First-principles data

zinc-blende boron phosphide (#216), silicon atom occupying a boron lattice site, charge +1 by DFT-HSE06 -> distance from Si to P (the 4 nearest P) 2.16 Å, stretching force constant between Si and P (the 4 nearest P) 15.2 eV/Å²
zinc-blende AlP (F-43m), Si on Al's site, charge +1 by DFT-PBEsol -> distance from Si to P (the 4 nearest P) 2.29 Å, stretching force constant between Si and P (the 4 nearest P) 7.0 eV/Å²
ZB indium(III) phosphide, silicon atom occupying an indium lattice site, charge +1 by DFT-PBEsol -> distance from Si to P (the 4 nearest P) 2.31 Å, stretching force constant between Si and P (the 4 nearest P) 5.7 eV/Å²